DFT results

Calculations on interstitial Br in WC [P-6m2] (another low site, Br takes a site of C and pushes that atom out, Br next to 6 W and 9 C, host C displaced off the lattice sites, 0.07 Å from the nearest ideal C site) with r2SCAN meta-GGA yield a minimum Br-W distance of 2.38 Å and a minimum Br-C distance of 2.83 Å.